At the r2SCAN+rVV10 level, an individual Ir ad-atom on Ir(111) whose topmost layer has one in four atoms replaced by Pd (remark: this method missed its lab check on metal adatoms; the added element's arrangement is assumed) shows an adsorption energy from the free atom (negative if bound) of -5.847 eV.

According to PBEsol + a Boltzmann size-effect model, AuAl (space group P21/m) (averaged over orientations, single crystal with fully diffuse surfaces) (remark: not checked against measurements; its bulk resistivity comes from a calculation that missed its lab check) has a thin-film resistivity at 295 K (5 nm thick) of 26.8 μΩ cm, a thin-film resistivity at 295 K (10 nm thick) of 19.6 μΩ cm, a thin-film resistivity at 295 K (20 nm thick) of 15.6 μΩ cm and a thin-film resistivity at 295 K (50 nm thick) of 13.3 μΩ cm.

According to LAK + Landauer transport, Al substituting for Sc at the Σ11 (113)[1-10] symmetric tilt grain boundary in L12 Al3Sc (areal solute density 0.9 atoms/nm²) (remark: the same calculation in r2SCAN missed its lab check on pure metals' clean boundaries; may not be converged) has a specific resistance added to the clean boundary's of -0.19 fΩ m², a specific resistance of 1.59 fΩ m², a mean electron reflection probability of 47.5 % and a Landauer conductance per area of 0.2996 ×10¹⁵ S/m².

According to r2SCAN ΔSCF on r2SCAN+rVV10 geometries, a Si atom (in H5NSi3; bonded to 2 H and N, and to 3 Co of the surface; one of 2 alike) of reacted trisilylamine (split into H8NSi3 (on Co) and H (on Co)) on bare (0001)-oriented cobalt surface (adsorbed at an areal density of 1.19/nm²) (remark: not checked against measurements; other products may be lower) has a core-level Si 2p3/2 binding-energy shift (relative to Si bonded to 3 H and N in gaseous SiH3(NSi2H6), after adding the adsorbate-free surface's work function) of -2.11 eV, an initial-state part of the Si 2p3/2 shift (relative to Si bonded to 3 H and N in gaseous SiH3(NSi2H6), after adding the adsorbate-free surface's work function) of 1.11 eV and a final-state (screening) part of the Si 2p3/2 shift (relative to Si bonded to 3 H and N in gaseous SiH3(NSi2H6), after adding the adsorbate-free surface's work function) of -3.22 eV.

At the HSE06 on r2SCAN geometries level, an O atom (bonded to 1 In, 1 Ga and 1 Zn; 2.46 Å from the defect) at interstitial H (charge -1; as H on metal; nearest metals In at 1.8 Å, In at 1.9 Å, Ga at 2.8 Å, In at 3.4 Å and Ga at 3.5 Å) in amorphous In-Ga-Zn oxide (In:Ga:Zn = 2:1:1) (remark: such values missed their lab check; a learned potential made the glass; usually not the lowest form at this charge) shows a quadrupole coupling C_Q of ¹⁷O of 4.27 MHz.

At the ωB97X-D3(BJ) level, gaseous Nb(vinyl)Cl4 (name: tetrachloro(vinyl)niobium) shows a zero-point energy of 1.298 eV.

According to ωB97M-V//ωB97X-D3(BJ), the gas-phase ion-pair formation e⁻ + GeHCl → GeCl⁺ + H⁻ + e⁻ (remark: not checked against measurements) has a thermochemical threshold energy at 0 K of 9.32 eV.

According to PBE0-D3(BJ)//ωB97X-D3(BJ), the gas-phase dissociative ionization e⁻ + SiH(NHtBu) → SiH⁺ + NHtBu + 2 e⁻ (remark: not checked against measurements) has a thermochemical threshold energy at 0 K of 12.29 eV.

According to transition-state theory on r2SCAN+rVV10, GeH4 adsorbed on amorphous SiO2 with a methylated surface, used as a model of SiOCH, having 2.8 Si-CH3 and 1.4 OH per square nanometer (slab cell with a surface area of 1.45 nm²) (remark: not checked against measurements; one patch of a glass that a learned potential made; the slab may have a lower form) has a Arrhenius activation energy of molecular desorption (250 °C) of 0.18 eV, a log10 of the prefactor of molecular desorption in s⁻¹ (250 °C) of 13.8, a log10 of the rate constant of molecular desorption in s⁻¹ (150 °C) of 11.7, a log10 of the rate constant of molecular desorption in s⁻¹ (250 °C) of 12.1, a log10 of the rate constant of molecular desorption in s⁻¹ (350 °C) of 12.4 and a log10 of the rate constant of molecular desorption in s⁻¹ (450 °C) of 12.5.

At the LC-ωPBE-D3(BJ)/SMD//B3LYP-D4 level, H3PO4-mediated Si–N bond cleavage in the Si(NH2)2F-NHSiH3 cluster model of SiN_x in water (associative pathway, 4 additional explicit waters, etchant concentration 1 mol/L) (remark: this method missed its lab check; the change with temperature is unreliable; probably overstates the barrier, as another protonated group would leave first; ωB97M-V's Si-N barriers are far below those from measured etch rates) shows a log10 of the Eyring rate per bond in s⁻¹ (80 °C, 1 mol/L of etchant) of 6.4 and a log10 of the Eyring rate per bond in s⁻¹ (160 °C, 1 mol/L of etchant) of 7.8.

According to rev-vdW-DF2, gaseous Al(C4H11N)(Me)Cl2 (C4H11N has SMILES CC(C)(C)N) (from the crystal with space group P212121, 4 formula units per primitive cell) has a dipole moment of 7.03 D, a lowest harmonic wavenumber of 37 cm-1, a mean Al-Cl bond length of 2.157 Å, a mean Al-C bond length of 1.954 Å and a mean Al-N bond length of 2.033 Å.

According to PBE0-D3(BJ)//ωB97X-D3(BJ), the gas-phase dissociation SiH2(iBu) → SiH2 + iBu (remark: not checked against measurements) has a bond dissociation energy at 0 K of 2.78 eV.